At the HSE06 hybrid DFT level, fluorine replacing oxygen (F_O) in A-La2O3 (charge 0, spin 1/2, on the O site with 6 La at a mean 2.73 Å, about C3v symmetry, nucleus: La with 7 O at 2.37 to 2.86 Å, with the most spin, mean of 3 alike) (remark: hardly checked against measurements for such a metal; this charge is never the stable one; the defect's images may have set the spin's place; the orbital term is left out, and may be large; the isotropic part lacks core polarization) shows a ¹³⁹La isotropic hyperfine coupling constant of -4.95 MHz and an anisotropic ¹³⁹La hyperfine coupling constant b (A∥ = a + 2b) of 5.37 MHz. At the rev-vdW-DF2 on r2SCAN+rVV10 geometries level, the reaction Se-Se + HF → Se-F + H-Se of one molecule with one Se-Se bond in amorphous GeSe2 (at one 2.31 Å bond picked as typical, with the attacked Se bonded to 1 Se and 1 Ge, and the leaving Se to 1 Se and 1 Ge at an angle of 100° to the bond) (remark: not checked against measurements; a learned potential made the glass) shows an energy of the molecular precursor state relative to the gas-phase molecule plus the empty glass of -0.38 eV.